Within r²SCAN, Cl trapped at a vacancy of Co in CoSi in P213 (Cl next to 5 Si and 2 Co) (remark: not checked against measurements; the small cell strains the interstitial, raising its energy) is found to have a ZPE-uncorrected E_bind(Cl_i–vacancy) with attraction taken as positive of 3.65 eV and a ZPE-corrected binding energy of interstitial chlorine to the vacancy (positive for attraction) of 3.68 eV.

Within r2SCAN+rVV10 on rescaled r2SCAN geometries, Cl trapped at a vacancy of Al in TiAlN2 in I41/amd (Cl next to 6 N and 3 Ti and 1 Al, one Ti atom moved from its own site to a site of Al) (remark: not checked against measurements; the small cell strains the interstitial, raising its energy; the lone vacancy reconstructs, with one Ti atom moved from its own site to a site of Al) is found to have a ZPE-uncorrected E_bind(Cl_i–vacancy) with attraction taken as positive of 1.73 eV and a zero-point-corrected vacancy binding energy E_bind of interstitial Cl (ZPE from r2SCAN, positive when binding is favorable) of 1.73 eV.